[RPBE//rev-vdW-DF2] elementary step WO2F* + * → WOF* + O* on tetragonal WSi2(112) with Si termination (remark: the saddle has no imaginary mode on a rigid slab; the surface itself rearranges; the barrier may be too low, as DFT didn't follow the whole path): activation barrier relative to the adsorbed reactant = 1.24 eV
[B2GP-PLYP-D3(BJ)//ωB97X-D3(BJ)] gas-phase ion-pair formation e⁻ + La(OMe)2 → La(OMe)⁺ + OCH3⁻ + e⁻ (remark: not checked against measurements): 0 K thermochemical threshold energy = 8.53 eV
[r²SCAN-D4//ωB97X-D3(BJ)] gas-phase dissociative ionization e⁻ + SiH3(iBu) → SiH3 + iBu⁺ (rearranged) + 2 e⁻ (remark: not checked against measurements): 0 K thermochemical threshold energy = 9.75 eV
[r²SCAN ΔSCF on r²SCAN+rVV10 geometries] bare Ru(0001), surface Ru atom (bonded to H and 9 Ru, and to S of the adsorbate; 0.1 Å above the adsorbate-free surface's top heavy atom) beside the adsorbed product of the step EtSH → SEt* + H* (EtSH dissociates at a bond to H), coverage 0.99 per nm² (remark: its lab check passed, but had no case like this; the product may have lower forms): BE(Ru 3d5/2) relative to the Fermi edge with single-line experimental calibration = 279.78 eV, XPS chemical shift of Ru 3d5/2 from the substrate component = -0.21 eV, initial-state component of the Ru 3d5/2 binding energy shift with respect to the substrate line = -0.20 eV, ΔBE_final(Ru 3d5/2) vs. substrate peak = -0.01 eV